* Ta8Si3C [P-3m1]: PBEsol K0 192 GPa
* Ti2TaN3 [Immm]: r2SCAN V/N 10 A^3/atom
* cubic Ag3SO4F [No. 215]: HISS V/N 14 A^3/atom
* hexagonal Ta3C2Si [No. 194]: vdW-DF2 DOS near EF (about ±0.4 eV) 0.484 states/eV per atom
* SrPbCu2O2S2 [P3m1]: r2SCAN+rVV10 V/N 18 A^3/atom
* In4P3As [P3m1]: HSE06 (remark: doubtful: it includes the strain energy of another functional's geometry) formation enthalpy -0.3 eV/atom
* chalcopyrite CGSe, ε_[100] = +1.6%, uniaxial: r2SCAN energy relative to the unstrained structure 0.967 meV atom⁻¹, applied uniaxial stress (σ > 0 for tension) 0.903 GPa
* trigonal GaAl5PAs5 [No. 156]: evGW0@r2SCAN computed smallest valence-to-conduction band gap at the same k-point 2.457 eV
* CuAu-type InGaP2: PBEsol V/N 23 A^3/atom
* cubic Ag3Pd [No. 221]: r2SCAN+D3(BJ) formation enthalpy -0.1 eV/atom
* tetragonal elemental selenium [No. 139]: HLE17 (remark: doubtful: the cell's symmetry or starting geometry may have kept it from a lower structure) computed energy band gap 0.0 eV; vs observed: Se (phase not stated): band gap = 1.85 eV (298 K, indirect)
* cubic MnRu2Sn [No. 225]: HSE06 (remark: not the ground state) lowest zone-center optical phonon frequency (negative if imaginary) 147.6 cm⁻¹
* HgB2C8N8 [P-3m1], -3% biaxial strain in the (0001) plane: HSE06+BSE binding energy of the lowest zero-momentum exciton 1.939 eV, BSE refractive index at 589 nm 1.652
* Ti3Ru [Fm-3m]: LDA DOS near EF (about ±0.2 eV) 1.695 states/eV per atom, ⟨vF⟩ 3.249 10⁵ m/s
* trigonal Ti2SnS5Se [No. 156]: r2SCAN+D3(BJ) (remark: without LO-TO splitting) top zone-centre optical mode 385 cm⁻¹
* orthorhombic CdPb4S2Se3 [No. 44]: HSE12s+SOC computed smallest valence-to-conduction band gap at the same k-point 1.003 eV